Calculated properties

Formula; System; Theory; Remark; Adsorbate-induced vacuum level shift relative to the adsorbate-free surface [eV]
α-cristobalite SiO₂(101) with 4.9 Q³ silanols/nm²; adsorbed product of the step O-TaCl4* + BEt3 → O-TaEtCl3* + BEt2Cl (earlier: TaCl5 binds at O-H and loses Cl as HCl), coverage 0.61 per nm²; r2SCAN on r2SCAN+rVV10 geometries; the product may have lower forms; -0.03